{"compound": "C15 HfW2", "system": "rhenium-for-tungsten substitution, substitution level 1/16", "method": "optB88-vdW", "remark": "doubtful: it includes the strain energy of another functional's geometry", "substitution energy [eV]": -0.54}
{"compound": "MnP-type NiSi", "space_group": "Pnma", "system": "aluminum-for-silicon substitution, substitution level 1/16", "method": "MACE-MPA-0 (machine-learned potential)", "substitution energy [eV]": -0.06}
{"compound": "B2 ScAl", "space_group": "Pm-3m", "system": "Ta substituting for Sc, 1 in 16", "method": "DFT (LDA)", "remark": "doubtful: it includes the strain energy of another functional's geometry", "substitution energy [eV]": 1.54}
{"compound": "MoSnSi", "space_group": "P3212", "system": "Bi substituting for Sn, 1 in 9", "method": "rev-vdW-DF2", "remark": "doubtful: it includes the strain energy of another functional's geometry", "substitution energy [eV]": 1.48}
{"compound": "trigonal Cd2SSe", "space_group": "P3m1", "system": "arsenic-for-selenium substitution (site 1 of 3), substitution level 1/9", "method": "MACE-MPA-0 (machine-learned potential)", "substitution energy [eV]": 1.38}
{"compound": "orthorhombic perovskite LaScO3", "system": "strontium-for-lanthanum substitution, substitution level 1/8", "method": "PET-OMAD-S (machine-learned potential)", "substitution energy [eV]": 0.04}
{"compound": "half-Heusler NiZnSb", "system": "silver-for-nickel substitution, substitution level 1/8", "method": "DFT-PBE", "remark": "doubtful: it includes the strain energy of another functional's geometry", "substitution energy [eV]": 1.00}
{"compound": "MgZnO2", "space_group": "P-6m2", "system": "Cl substituting for O (next to 3 Mg and 2 Zn), 1 in 16", "method": "SevenNet-l3i5 (machine-learned potential)", "substitution energy [eV]": 3.75}
{"compound": "Ir3Te4Se4", "space_group": "P-1", "system": "Br substituting for Se (3-fold site), 1 in 12", "method": "DFT-PBEsol", "substitution energy [eV]": 0.27}
{"compound": "monoclinic CdAlGaS4", "space_group": "P2", "system": "bismuth-for-cadmium substitution (site 2 of 2), substitution level 1/4", "method": "PW91", "remark": "doubtful: it includes the strain energy of another functional's geometry", "substitution energy [eV]": 2.38}
{"compound": "cubic Nb6AlGa", "space_group": "Pm-3", "system": "zinc-for-gallium substitution, substitution level 1/4", "method": "DFT (r2SCAN)", "substitution energy [eV]": 0.92}
{"compound": "wurtzite BeTe", "system": "arsenic-for-tellurium substitution, substitution level 1/18", "method": "PET-OMAD-S (machine-learned potential)", "substitution energy [eV]": 0.84}
{"compound": "rhombohedral Zr3CN", "space_group": "R3c", "system": "phosphorus-for-nitrogen substitution, substitution level 1/6", "method": "DFT-PBEsol", "substitution energy [eV]": 1.85}
{"compound": "orthorhombic Al4PAs2Sb", "space_group": "Pmm2", "system": "silicon-for-phosphorus substitution, substitution level 1/4", "method": "DFT-PBEsol", "substitution energy [eV]": 2.06}
{"compound": "orthorhombic Ta2Si", "space_group": "Ibam", "system": "gallium-for-silicon substitution, biaxial ε_∥ = -1% on (100), doping level 1/8", "method": "DFT (r2SCAN)", "substitution energy [eV]": 0.97}
{"compound": "GaAl3N3P", "space_group": "P3m1", "system": "Si substituting for Al (next to 1 N), 1 in 12", "method": "MACE-MPA-0 (machine-learned potential)", "substitution energy [eV]": 0.74}
{"compound": "rhombohedral RuPdSi4", "space_group": "R-3m", "system": "germanium-for-silicon substitution (10-fold site), substitution level 1/16", "method": "DFT (LDA)", "remark": "doubtful: it includes the strain energy of another functional's geometry", "substitution energy [eV]": 0.46}
{"compound": "tetragonal Si2GeSn", "space_group": "P-4m2", "system": "bismuth-for-tin substitution, biaxial ε_∥ = +0.75% on (001), doping level 1/8", "method": "MACE-MPA-0 (machine-learned potential)", "substitution energy [eV]": 0.70}
{"compound": "orthorhombic NiGe", "system": "arsenic-for-germanium substitution, substitution level 1/16", "method": "MACE-MPA-0 (machine-learned potential)", "substitution energy [eV]": 0.03}
{"compound": "CaCdF4", "space_group": "R-3m", "system": "In substituting for Ca, 1 in 4", "method": "MACE-MPA-0 (machine-learned potential)", "substitution energy [eV]": 5.28}
{"compound": "wurtzite CdS", "space_group": "P63mc", "system": "As substituting for S, 1 in 24", "method": "r2SCAN+D3(BJ)", "remark": "doubtful: it includes the strain energy of another functional's geometry", "substitution energy [eV]": 2.83}
{"compound": "RhCo3Si4", "space_group": "R3", "system": "Ir substituting for Rh, under +1.6% of biaxial strain in the (0001) plane ({111} on the underlying cubic axes), 1 in 4", "method": "PET-OMAD-S (machine-learned potential)", "substitution energy [eV]": 0.32}
{"compound": "tetragonal Y5Ir3", "space_group": "P4/ncc", "system": "scandium-for-yttrium substitution (10-fold site), substitution level 1/20", "method": "PET-MAD-S 1.6 (machine-learned potential)", "substitution energy [eV]": -0.31}
{"compound": "SnGe3", "space_group": "R3m", "system": "As substituting for Ge (next to 1 Ge and 3 Sn), 1 in 21", "method": "SevenNet-l3i5 (machine-learned potential)", "substitution energy [eV]": 0.04}
{"compound": "CoNi3Si8", "space_group": "Cmmm", "system": "Mn substituting for Ni (site 1 of 2), 1 in 6", "method": "SevenNet-0 (machine-learned potential)", "substitution energy [eV]": 0.04}
{"compound": "trigonal Sc2InN3", "space_group": "P-3m1", "system": "carbon-for-nitrogen substitution (next to 3 In and 3 Sc), substitution level 1/12", "method": "DFT-PBEsol", "substitution energy [eV]": 3.62}
{"compound": "orthorhombic WTe2", "space_group": "Pmn21", "system": "chlorine-for-tellurium substitution (site 3 of 4), substitution level 1/16", "method": "PBE+D3(BJ)", "substitution energy [eV]": -0.19}
{"compound": "trigonal SnSSe", "space_group": "P3m1", "system": "chlorine-for-sulfur substitution (site 2 of 2), substitution level 1/8", "method": "PET-OMat-S (machine-learned potential)", "remark": "doubtful: it includes the strain energy of another functional's geometry", "substitution energy [eV]": -0.68}
{"compound": "3R-GaSe", "system": "mercury-for-gallium substitution (site 2 of 2), substitution level 1/14", "method": "SevenNet-0+D3(BJ) (machine-learned potential)", "substitution energy [eV]": 1.14}
{"compound": "orthorhombic TiGeSi", "space_group": "F222", "system": "aluminum-for-silicon substitution, substitution level 1/12", "method": "DFT-PBEsol", "substitution energy [eV]": 0.40}
{"compound": "Ga", "space_group": "Cmce", "system": "Hg substituting for Ga, 1 in 32", "method": "DFT-PBE", "remark": "doubtful", "substitution energy [eV]": 0.21}
{"compound": "hexagonal AlZn", "space_group": "P-6m2", "system": "silver-for-aluminum substitution, substitution level 1/18", "method": "DFT-PBEsol", "substitution energy [eV]": -0.04}